Computed values

Compound; Symmetry; Case; Functional; E_surf [J/m²]
Fe4Co3; R-3m; (10-11) surface, 10.1 Å film; MEAM (force field); 2.60
RuRh4; R-3m; (10-11) surface, 9.2 Å film; PET-OMat-S (machine-learned potential); 2.47